[HSE06] rhombohedral perovskite LAO, Sr–vacancy complex (Sr_La–Vac_Al) (remark: the host may rearrange around Sr_La–v_Al(+1); a lower state of Sr_La–v_Al(+1) may be missing): total spin moment for q = +1 = 1 μ_B
[DD-RSH-CAM] alpha-strontium cyanamide, N vacancy defect (Vac_N), site 4c at 0.42 0.25 0.32: (0/1+) charge transition level above the VBM = 4.92 eV, donor ionization energy (0/1+) = 1.48 eV, acceptor ionization energy (1-/0) = 5.77 eV, (1-/0) charge transition level below the CBM = 0.63 eV
[r2SCAN] Nb4O5 (P42/nmc, tetragonal): nearest-neighbour bond length d(Nb–O) = 2.09 Å
[r²SCAN with HSE06 band edges] Cu2Ga2Se3S (C2, monoclinic), H interstitial defect (H_i), in the growth that favours it most: defect formation energy of the +1 charge state for E_F at the valence band edge = 1.10 eV, defect formation energy of the -1 charge state for E_F at the valence band edge = 3.14 eV